Calculated properties

1. cubic Y2O3, defect pair of fluorine on the oxygen site and hafnium on the yttrium site, charge 0, on the Y site with 6 O at 2.25 to 2.33 Å, atom: F with 4 Y at 2.28 to 2.44 Å and 5 O at 2.56 to 2.66 Å, part of the defect: r2SCAN ground-state q_Bader(F) -0.86 e
2. bare bixbyite In2O3(111), F atom (in F5W; bonded to W; F-W 1.88 Å) of reacted WF6 (split into F5W (on In and O) and F (on In)), coverage 0.56 per nm²: r2SCAN on r2SCAN+rVV10 geometries (remark: other products may be lower) Bader atomic charge q(F) in the electronic ground state -0.62 e
3. clean m-HfO2(001), F atom (bonded to Si, and to Hf of the surface; F-Si 1.69 Å, F-surface Hf 2.34 Å; one of 2 alike) of intact adsorbed SiF4, coverage 0.95 per nm²: r2SCAN on r2SCAN+rVV10 geometries (remark: the surface is metastable, as it has a lower form; at best metastable, as a reacted form is lower; a bond of the surface opens) Bader atomic charge q(F) in the electronic ground state -0.83 e, atoms-in-molecules (AIM) charge on F with the core vacancy present and its charge counted -0.04 e, Bader electrons gained by the adsorbate upon core-hole creation (overestimates the charge transfer) 0.17, full span of initial-state F 1s XPS shifts within the set of like atoms (highest − lowest) 0.33 eV
4. clean Co(0001) surface, F atom (bonded to W, and to Co of the surface; F-W 1.94 Å, F-surface Co 2.14 Å; one of 2 alike) of intact adsorbed WF6, coverage 1.19 per nm²: r2SCAN on r2SCAN+rVV10 geometries (remark: partly dissociated, with a bond stretched by over 18%) Bader atomic charge q(F) in the electronic ground state -0.65 e, atoms-in-molecules (AIM) charge on F with the core vacancy present and its charge counted -0.02 e, Bader electrons gained by the adsorbate upon core-hole creation (overestimates the charge transfer) 0.69
5. alpha-Al2O3, defect pair of fluorine on the oxygen site and zirconium on the aluminum site, charge -2, atom: F with 2 Al at 1.81 to 1.93 Å, 5 O at 2.17 to 2.36 Å and 1 Zr at 2.20 Å, part of the defect: r2SCAN ground-state q_Bader(F) -0.92 e
6. tetragonal TiSrO3 [I4/mcm, #140], defect pair of fluorine on the oxygen site and a missing titanium atom, charge -3, on the O site with 2 Ti at 1.96 Å and 4 Sr at 2.67 to 2.85 Å, atom: F with 1 Ti at 2.03 Å and 4 Sr at 2.54 to 2.79 Å, part of the defect: r2SCAN ground-state q_Bader(F) -0.82 e
7. monoclinic ZrO2, defect pair of fluorine on the oxygen site and strontium on the zirconium site, charge -1, on the O site with 3 Zr at 2.05 to 2.16 Å, atom: F with 2 Zr at 2.09 to 2.23 Å, 1 Sr at 2.31 Å and 3 O at 2.45 to 2.69 Å, part of the defect: r2SCAN ground-state q_Bader(F) -0.80 e